rhombohedral MgPoF6 (R-3) | GGA-PBEsol | Raman shift of the strongest line above 50 cm⁻¹ 148 1/cm | Raman efficiency of the most intense line above 50 cm⁻¹ 55.9 10⁻⁹ per cm and steradian | differential Raman cross-section per unit volume summed over all non-LO lines above 50 cm⁻¹ 210.3 10⁻⁹ per cm and steradian | integrated intensity of the strongest Raman peak relative to the total above 50 cm⁻¹ (LO modes excluded) 27 % | highest zone-centre vibrational wavenumber excluding the longitudinal-optical (LO) shift 570 1/cm
Bi2Mg2Te5 (P-3m1) | r²SCAN+rVV10 | lightest principal electron mass 0.22 m₀ | maximum directional electron effective mass 0.41 m₀ | conduction-band density of states effective mass 0.68 m₀ | interband spacing to the next-higher band at the electron band edge 0.70 eV | smallest splitting between the lowest and next conduction bands near the conduction band minimum 0.46 eV | hole effective mass in the lightest direction 0.49 m₀
orthorhombic AuCaAsO4 (Cmcm) | r²SCAN | atomic volume 14.1 Å³/atom
monoclinic UBaO2Br6 (P21) | r²SCAN | net spin moment 0.00 Bohr magnetons per atom
monoclinic ZrCl3 (zirconium trichloride) (C2/m) | derived from perturbation theory for the dielectric response (r²SCAN) | largest principal refractive index 2.40 | largest principal value of Z*(Zr) 4.05 e
rhombohedral ZnLi2B2 (R-3m) | r²SCAN | atomic volume 11.9 Å³/atom
SiTeSe (I212121) | r²SCAN+rVV10 | formation enthalpy -0.28 eV/atom
LuTiN2 (R-3m) | PBEsol, Reuss's bound at 300 K | B_R (300 K, PBEsol) 228 GPa